Computed values

r2SCAN gives the 21 Ga atoms in amorphous oxide with a metal composition of In:Ga:Zn = 1:3:6 (defect-free quenched configuration #7) (remark: not checked against measurements; a learned potential made the glass) a Ga 1s XPS binding energy shift from the all-Ga average (initial-state approximation, mean of the 20 sites coordinated to 4 O) of 0.01 eV.